Compound, Space group, Case, Method, Remark, Result
nickel germanide (NiGe), "P4/nmm, #129", -, r²SCAN, -, density of states N(E) averaged over approximately E_F ± 0.2 eV 0.300 states/eV per atom; average Fermi velocity 6.038 10⁵ m/s
CoCrF6, "R-3, #148", -, r²SCAN, not the ground state, density of states N(E) averaged over approximately E_F ± 0.2 eV 1.327 states/eV per atom; near-E_F spin polarization 3.66 %; maximum atom-resolved spin moment 3.024 Bohr magnetons
BaNbAuAs2, "I-4m2, #119", on the lattice of BaNbNiAs2, r²SCAN, -, density of states N(E) averaged over approximately E_F ± 0.2 eV 0.832 states/eV per atom; free-carrier plasma energy averaged over all directions 2.443 eV; intraband plasma energy for polarisation parallel to the basal plane 2.699 eV; c-axis Drude plasma frequency 1.825 eV; direction-averaged resistivity scaling figure of merit (ρ_0λ) 19.30 10⁻¹⁶ Ω m²; ρλ figure of merit for basal-plane transport 15.80 10⁻¹⁶ Ω m²
Zr2N2Te, "P6_3/mmc, #194", -, HSE, -, density of states N(E) averaged over approximately E_F ± 0.2 eV 0.052 states/eV per atom
Ni4Zn3Al, "I4/mmm, #139", -, HSE, -, density of states N(E) averaged over approximately E_F ± 0.2 eV 0.272 states/eV per atom; VRH shear modulus G 72.18 GPa; polycrystalline Young's modulus (Hill) 187.7 GPa; elastic constant C11 245.9 GPa; elastic constant C12 84.67 GPa; elastic constant C13 140.6 GPa
MoCr7, "I4/mmm, #139", -1% biaxial strain in the (001) plane, SCAN+rVV10, -, "density of states N(E) averaged over approximately E_F ± 0.2 eV 0.602 states/eV per atom; E_strain 4.498 meV/atom; average in-plane normal stress (+ tensile, − compressive) -6.221 GPa"
Y3Ir2CuAl3, "P-62m, #189", on the lattice of Y3Ni2CuAl3, HISS, -, density of states N(E) averaged over approximately E_F ± 0.2 eV 0.407 states/eV per atom
Cu2ZnPbS4, "I-42m, #121", -, GGA-PBEsol, -, density of states N(E) averaged over approximately E_F ± 0.2 eV 0.287 states/eV per atom; VRH shear modulus G 24.53 GPa; polycrystalline Young's modulus (Hill) 66.17 GPa; elastic constant C11 93.29 GPa; elastic constant C12 61.82 GPa; elastic constant C13 63.66 GPa
CdCuSi, "F-43m, #216", -, GGA-PBEsol, -, density of states N(E) averaged over approximately E_F ± 0.2 eV 0.327 states/eV per atom; average Fermi velocity 10.32 10⁵ m/s; VRH shear modulus G 25.14 GPa; polycrystalline Young's modulus (Hill) 69.03 GPa; elastic constant C11 121.5 GPa; elastic constant C12 75.13 GPa
RuRh2Pt, I-4m2, -, DFT-LDA, -, density of states N(E) averaged over approximately E_F ± 0.2 eV 1.220 states/eV per atom; average Fermi velocity 4.366 10⁵ m/s
AlBNP, "Pmm2, #25", +1.2% uniaxial strain along [001], GGA-PBEsol, -, density of states N(E) averaged over approximately E_F ± 0.2 eV 0.178 states/eV per atom; average Fermi velocity 8.161 10⁵ m/s; free-carrier plasma energy averaged over all directions 5.614 eV; direction-averaged resistivity scaling figure of merit (ρ_0λ) 14.33 10⁻¹⁶ Ω m²
TiIrGe, P63/mmc, -, r²SCAN, doubtful, density of states N(E) averaged over approximately E_F ± 0.2 eV 0.564 states/eV per atom